First-principles data

crystal & space group & method & r2SCAN Sommerfeld coefficient [mJ/(mol K²)] \\
\hline
As1 Ga1 V6 & No. 210 & r²SCAN with the coupling to phonons & 53.45 \\
B1 S1 Ta1 & No. 164 & r²SCAN with the coupling to phonons & 1.53 \\
In1 Nb4 Zr2 & No. 65 & r²SCAN with the coupling to phonons & 61.84 \\
Ag1 B3 Mg2 & No. 63 & r²SCAN with the coupling to phonons & 4.89 \\
Pt3Al5Ge & P3m1 & r²SCAN with the coupling to phonons & 10.34 \\
Ge3 La1 Os1 & No. 107 & r²SCAN with the coupling to phonons & 6.37 \\
Hf5 N5 Ti1 & No. 12 & r²SCAN with the coupling to phonons & 13.10 \\
Al1 Be3 N7 Ti4 & No. 156 & r²SCAN with the coupling to phonons & 13.14 \\
N5 Ta1 Ti4 & No. 87 & r²SCAN with the coupling to phonons & 18.05 \\
Be2 Ni3 Si4 & No. 44 & r²SCAN with the coupling to phonons & 11.74 \\
Al1 Pt1 Tm4 & No. 216 & r²SCAN with the coupling to phonons & 21.35 \\
Al1 Be9 Co2 & No. 115 & r²SCAN with the coupling to phonons & 8.57 \\
C4 N1 Nb5 & No. 187 & r²SCAN with the coupling to phonons & 11.06 \\
C1 O1 Zr2 & No. 141 & r²SCAN with the coupling to phonons & 4.82 \\
Bi2 Pb2 Pd1 & No. 129 & r²SCAN with the coupling to phonons & 13.90 \\
Nb5 Re1 Ti4 & No. 83 & r²SCAN with the coupling to phonons & 60.82 \\